Calculated properties

ordered ZnGeAs0.5P1.5 (C2, #5), Er-on-Zn substitution by r2SCAN with HSE06 band edges -> zero-phonon line (ZPL) for hole capture at q = 0 1.56 eV, relaxation energy for hole capture in charge state 0 0.12 eV, average vibrational quantum for hole capture by a center of charge 0 30 meV, Huang–Rhys factor (lower bound) for hole capture in the 0 charge state 3.8, classical energy barrier for hole capture by multiphonon emission at charge 0 4.51 eV, emission peak energy for radiative hole capture in charge state 0 1.44 eV
As2Se2S (C2/m), Se on As's site, site 4i at 0.11 0 0.42 by r2SCAN+rVV10 with HSE06 band edges -> zero-phonon energy for electron capture at a centre of charge -2 0.57 eV, reorganisation energy λ for electron capture by a centre of charge -2 0.36 eV, ⟨ħω⟩ (e⁻ capture, initial q = -2) 18 meV, lower limit of the Huang-Rhys parameter for electron capture at q = -2 19.9, classical energy barrier to non-radiative electron capture by the defect in charge state -2 0.03 eV